DFT results

Q: What does r2SCAN give for CNb₃Ti₂ (space group P1̄, No. 2)?
A: The E_f is -0.28 eV/atom.

Task: estimate the r2SCAN+rVV10 result for Ac₂O₂Se (space group P3̄m1, No. 164).
Answer: modulus of rigidity (G) 47 GPa and modulus of elasticity in tension 120 GPa

Task: estimate the an optimally tuned hybrid (PBE-based) result for BaO (space group P4₂/mmc, No. 131).
Answer: tuned short-range exact-exchange admixture 22.3 % and spatial spread of the Wannier orbital on which the hybrid functional is tuned 1.37 Å²

Task: estimate the r2SCAN result for Fe₂ScSi₂Sm (space group P4/nmm, No. 129) (remark: 4f moments left out).
Answer: site magnetic moment (max.) 2.60 Bohr magnetons, spontaneous magnetization 0.50 T, absolute spin polarisation at the Fermi level 3 % and min(E_non-FM) − EFM 10 meV per magnetic atom

Q: What does r2SCAN+U give for O₆OsScTi (space group P4₂nm, No. 102)?
A: The spin-spiral energy gain over the lowest collinear state is 0.0 meV per magnetic atom, the relative reduction in the energy cost of a spin twist due to competing magnetic couplings is 50 %, the spin-spiral turn angle between the closest neighbors that turn, measured from collinear alignment is 0.00 ° and the turn angle per unit length of the magnetic spiral is 0 ° per nm.

Q: What does r2SCAN+rVV10 give for CsEuF₇Y (space group Cm, No. 8)?
A: The cell volume per atom is 17.9 Å3/atom.

Q: What does r2SCAN give for CdHoLiP₂ (space group P3m1, No. 156)?
A: The volumetric mass density is 5.73 g cm⁻³, the formation energy ΔEcp relative to the most competing phases is 32 meV atom⁻¹ and the DOS(EF) is 0.04 per eV per atom.

Task: estimate the r2SCAN+rVV10 result for CuNiS₄Y (space group P1̄, No. 2).
Answer: cell volume per atom 19.2 Å3/atom